Q: What does r2SCAN+rVV10 give for Li₂Te (111) (Fm3̄m) with a Pt (111) (Fm3̄m) overlayer?
A: The shortest distance across is 2.40 Å and the interface dipole is 2.92 eV.

Q: What does r2SCAN+rVV10 with HSE06 band edges give for P-3m1 MgBr2(0001) on Fm-3m ThO2(111)?
A: The valence offset (film less substrate) is -1.43 eV and the conduction offset (film less substrate) is -2.00 eV.

Q: What does a dielectric-dependent hybrid + SOC give for the KTaO₃/AgTaO₃ heterojunction, strained to KTaO₃ (001)?
A: The hole barrier from the first layer into the second is -0.693 eV, the calculated first layer's gap is 3.77 eV and the calculated second layer's gap is 3.23 eV.

Q: What does r2SCAN give for Pt deposited on CdSe (101̄0)?
A: The interface energy is 0.810 J/m².

Task: estimate the r2SCAN+rVV10 result for AlGaN₂ (010) (Pmc2₁) [wurtzite (10-10)] with a LiZn (100) (Fd3̄m) overlayer.
Answer: shortest distance across 1.98 Å and interface dipole -1.20 eV

Task: estimate the r2SCAN+rVV10 with HSE06 band edges result for the LaOCl (001) (P4/nmm)/LaOS (201) (Cmce) heterointerface.
Answer: valence offset (film less substrate) -2.79 eV and conduction offset (film less substrate) 0.304 eV

Task: estimate the r2SCAN+rVV10 with HSE06 band edges result for the NaCl (100) (Fm3̄m)/Si₃Ge (110) (P4̄m2) [diamond structure (100)] heterointerface.
Answer: valence offset (film less substrate) -2.62 eV and conduction offset (film less substrate) 3.24 eV

Q: What does r2SCAN give for FeB-type PtY?
A: The density is 10.69 g/cm³, the energy above competing phases is -95 meV/atom, the cohesive energy is 6.25 eV/atom and the states at Fermi level is 0.57 per eV per atom.

Task: estimate the r2SCAN+rVV10 result for InF₃ (101̄4) (R3̄c) with a W (100) (Pm3̄n) overlayer.
Answer: shortest distance across 1.94 Å and interface dipole -1.81 eV

Q: What does r2SCAN+rVV10 give for La₂TiO₅ (100) (Pnma) with a BaSnO₃ (110) (Pm3̄m) overlayer?
A: The work of separation is 2.22 J/m², the shortest distance across is 2.11 Å and the interface dipole is 1.52 eV.

Task: estimate the r2SCAN+rVV10 with HSE06 band edges result for a ZrSSe/HfSe₂ van der Waals heterostructure.
Answer: electron barrier from the lower sheet into the upper -0.189 eV

Task: estimate the r2SCAN+rVV10 result for CdF₂ (111) (Fm3̄m) with an Er (101̄1) (P6₃/mmc) overlayer.
Answer: shortest distance across 2.12 Å and interface dipole -1.34 eV